Computed values

Mg3ZnS3Se [Pmm2], -1% biaxial strain in the (001) plane by PBEsol => cell parameter a 3.942 Å, unit-cell parameter b 7.957 Å, c-axis lattice parameter 5.693 Å, ρ$_{calc}$ 2.914 g/cc, average nearest-neighbor distance ⟨d$_{NN}$⟩ 2.404 Å, shortest center-to-vertex distance in the S coordination polyhedron 2.340 Å
Ru3NiSi4 [Pm], -2.4% biaxial strain in the (100) plane by PBEsol => cell parameter a 5.750 Å, unit-cell parameter b 2.882 Å, c-axis lattice parameter 6.087 Å, ρ$_{calc}$ 7.808 g/cc, average nearest-neighbor distance ⟨d$_{NN}$⟩ 2.371 Å, shortest center-to-vertex distance in the Ru coordination polyhedron 2.376 Å